Hg4SSe2Te (space group P4/mmm) was studied in PBEsol, where its average volume per atom equals 24 Å^3/atom.